TlSr(CO$_{3}$)F [No. 187]; r2SCAN; formation energy: -2.28 eV/atom